Computed values

With PBEsol, we obtain for La6Cu2SiGeSe14 (space group P3, no. 143) (-3.6% uniaxial strain parallel to [1-100]) a computed minimum direct energy gap of 1.280 eV.
Calculations on KRhTe2 (space group P-3m1, no. 164) with r²SCAN+D3(BJ)-ATM yield an E_f of -0.76 eV per atom.
Calculations on Pb2Ti3O8 (space group C2/m, no. 12) (ε_biax = +1.5% in the (010) plane, all other strains zero) with r2SCAN yield a static dielectric constant ε0 of 90.7.
With r2SCAN, we obtain for Ca2Sb (space group P4/nmm, no. 129) (using the Y2Sb cell parameters) an out-of-plane (c-axis) ρλ product of 36.69 10⁻¹⁶ Ω m².
With r2SCAN, we obtain for 2H-copper gallium oxide (space group P63/mmc, no. 194) (remark: doubtful) a lattice thermal conductivity perpendicular to the c axis at room temperature of 22.99 W m⁻¹ K⁻¹.
Calculations on PdAu3N (space group Pm-3m, no. 221) with PBEsol yield a ħω_p (directional average) of 2.527 eV, a product of resistivity and electron mean free path, averaged over directions of 38.61 10⁻¹⁶ Ω m², a Poisson's ratio (Voigt–Reuss–Hill average) of 0.405, a longitudinal wave speed cL in a polycrystal of 3.686 km/s, a polycrystalline transverse sound velocity of 1.471 km/s and a Debye temperature derived from elastic moduli of 200.3 K.
Calculations on TaW2Mo5 (space group I4/mmm, no. 139) with PET-OMat-S (machine-learned potential) yield an E_f of -0.07 eV per atom.
With r²SCAN+D4, we obtain for Au2ZnSiS4 (space group Pmn21, no. 31) (remark: doubtful: it includes the strain energy of another functional's geometry) an E_f of -0.48 eV per atom.